Simulation summary

* Ti2TaVGe2 [P-4m2]: r2SCAN (remark: without LO-TO splitting) highest Γ-point phonon frequency 317 cm⁻¹
* orthorhombic KNbO3, under biaxial strain of +1.2% in the (001) plane: LDA mean electronic dielectric constant ε_∞ 5.394, polarization-averaged long-wavelength refractive index 2.322 [measured: unstrained KNbO3 (Amm2): electronic permittivity = 4.5 (single crystal, at 1060 nm, square of refractive index at 1.06 um), refractive index = 2.2912 (single crystal, at 600 nm)]
* orthorhombic SnGe8Pb3 [Pmm2]: LDA near-Fermi-level density of states (DOS, window half-width ≈ 0.4 eV) 0.172 states/eV per atom
* orthorhombic KLiTlTaSe4 [I222]: TM (remark: doubtful) orientationally averaged effective hole mass (harmonic average) 1.137 m_0
* hexagonal Ti6AuTe2 [P-62m]: PET-OMAD-S (machine-learned potential) (remark: without LO-TO splitting) highest Γ-point phonon frequency 291 cm⁻¹
* Cd3Zn3S2Se4 [P3m1]: MS-B86bl volume per atom 25.1 A^3/atom
* InGaSSe [P63mc]: vdW-DF elastic constant C33 24.06 GPa, elastic constant C44 4.17 GPa, Poisson's ratio (Voigt–Reuss–Hill average) 0.286
* tetragonal ZrAgGa2 [P4/mmm]: r2SCAN in-plane ρ_0 × λ (⊥ c) 18.61 10⁻¹⁶ Ω m², (ρλ)_c 10.35 10⁻¹⁶ Ω m²
* cubic TiRe2Mo [Fm-3m]: r2SCAN E_form -0.34 eV atom⁻¹
* rhombohedral YScAsTe [R3m]: PET-OMat-S (machine-learned potential) bulk modulus B_0 69 GPa
* rhombohedral Cd5SSe3Te [R3m]: HSEsol calculated bandgap energy 0.75 eV
* rhombohedral TaNb2Au6 [R-3m], at 8 GPa: PET-MAD-S 1.6 (machine-learned potential) volume per atom 16.5 A^3/atom
* tetragonal Sr3Ga2O6 [I4/mmm]: PET-MAD-S 1.6+D3(BJ) (machine-learned potential) polycrystalline shear modulus in the Voigt-Reuss-Hill approximation 62.11 GPa, modulus of elasticity (Hill average) 159.8 GPa, elastic constant C11 186.7 GPa, elastic constant C12 136.7 GPa, elastic constant C13 64.60 GPa, elastic constant C33 222.2 GPa
* trigonal BaSr2MgSi2O8 [P-3m1]: HSE06 (remark: without LO-TO splitting) highest Γ-point phonon frequency 1021 cm⁻¹
* trigonal Cu3Co4Ge2 [P-3m1]: LDA (remark: doubtful: it includes the strain energy of another functional's geometry) E_form -0.06 eV atom⁻¹
* monoclinic NbV2Ga3 [C2/m]: r2SCAN mass per unit volume 7.644 g/cc, ⟨d_NN⟩ 2.646 angstrom, length of lattice vector a 8.944 angstrom, b-axis length 3.823 angstrom, cell length c 5.534 angstrom, interaxial angle β in the conventional cell 111.9 deg
* tetragonal KMgSb [P4/nmm]: HSE06 calculated bandgap energy 1.87 eV
* rhombohedral RbCd2BO3Br2 [R32]: GAM (remark: doubtful: it includes the strain energy of another functional's geometry) E_form -1.51 eV atom⁻¹
* rhombohedral RbLi2Bi [R-3m]: WC (remark: without LO-TO splitting) highest Γ-point phonon frequency 377 cm⁻¹
* monoclinic Zr2GeSiO8 [C2/m]: PBEsol (remark: doubtful) static k value 28.0
* CsRbLiInH6 [P3m1], +0.8% biaxial strain in the (0001) plane: GLLB-SC calculated bandgap energy 3.97 eV
* hexagonal KInSi [P-6m2]: GAM (remark: without LO-TO splitting) highest Γ-point phonon frequency 318 cm⁻¹
* GeSi3 [R-3], +1% biaxial strain in the (0001) plane: vdW-DF-C09 near-Fermi-level density of states (DOS, window half-width ≈ 0.2 eV) 0.108 states/eV per atom
* tetragonal Rh3Cu [P4/mmm]: rev-vdW-DF2 volume per atom 13.3 A^3/atom